At the PBEsol level, a Ni5Ti(010) slab (Cmmm, no. 65) (film 21.1 angstroms in thickness) shows an electron work function of 4.69 eV. At the r²SCAN+rVV10 level, a neutral I vacancy (V_I) in a sheet of CdI2 (supercell size: 36 atoms) shows an electron work function of 3.66 eV. According to HSE06, the (101) surface of La2NiAl4Ge2 (I4/mmm) (8.3 Å film) has an electron work function of 3.43 eV. According to rVV10+SOC, a sheet of ZrVSe4 (P2/m) (2 layers) has an electron work function of 5.59 eV. At the r2SCAN level, a (100)-cut slab of C2NiSc (thickness ≈ 8 Å, Cu substituted for the outermost Ni) (remark: doubtful) shows an electron work function of 4.06 eV. At the SOGGA level, a Hf2N3Sc(10-10) slab (P-3m1, no. 164) (film 13.7 angstroms in thickness) shows an electron work function of 4.06 eV. At the PBEsol level, a NiPTi(001) slab (Pnma, no. 62) (film 6.9 angstroms in thickness) shows an electron work function of 3.75 eV. According to HSE06, a Co4Pt(110) slab (I4/m, no. 87) (film 8.0 angstroms in thickness) (remark: doubtful) has an electron work function of 3.98 eV. According to r2SCAN, the (10-10) surface of BaPd2Au (R-3m) (6.7 Å film) has an electron work function of 3.22 eV. According to AM05, a GeNi5(110) slab (Cmme, no. 67) (film 4.0 angstroms in thickness) has an electron work function of 4.77 eV. At the r2SCAN level, a Co2NiSi3(11-20) slab (P-3m1, no. 164) (film 7.8 angstroms in thickness) shows an electron work function of 4.89 eV. At the PBEsol level, an Ag2F5H2(010) slab (Immm, no. 71) (film 9.6 angstroms in thickness) shows an electron work function of 7.07 eV. According to PBEsol, a NbSn(001) slab (Cmcm, no. 63) (film 17.7 angstroms in thickness) has an electron work function of 3.92 eV. According to r2SCAN, a NSc3Zn(10-10) slab (R-3c, no. 167) (film 5.3 angstroms in thickness) has an electron work function of 3.17 eV. At the rMS-RPBEl level, a SiZr2(10-10) slab (P-62m, no. 189) (film 19.0 angstroms in thickness) shows an electron work function of 3.39 eV. At the HSE06 level, the (101) surface of WMo4Si3 (I4/mcm) (6.6 Å film) shows an electron work function of 4.38 eV. According to HSE06, the (11-20) surface of Ni2AgAl3 (P3m1) (6.9 Å film) has an electron work function of 4.21 eV. At the r2SCAN level, a CoGeZr(001) slab (P4/nmm, no. 129) (film 6.4 angstroms in thickness) shows an electron work function of 2.84 eV. According to LDA, an ultrathin sheet of MnSe4Sn (P2/m, no. 10) (1L nanosheet) has an electron work function of 5.88 eV. At the PBEsol level, an Au3CuMg2(010) slab (Cmmm, no. 65) (film 20.2 angstroms in thickness) shows an electron work function of 4.35 eV. At the HSE06 level, a Co2Ga5La(010) slab (Immm, no. 71) (film 17.1 angstroms in thickness) shows an electron work function of 3.94 eV. According to HSE06, the (10-10) surface of Hf6NiSe2 (P-62m) (12.7 Å film) has an electron work function of 3.87 eV. According to HSE06, a (010)-cut slab of CuO4Ru (approximately 9 Å in thickness, {100}-oriented in the parent tetragonal frame, sulfur in place of the outermost oxygen) has an electron work function of 6.32 eV. At the r²SCAN+D3(BJ)-ATM level, a Pd2Pt8Rh(001) slab (C2/m, no. 12) (film 5.9 angstroms in thickness) shows an electron work function of 5.03 eV.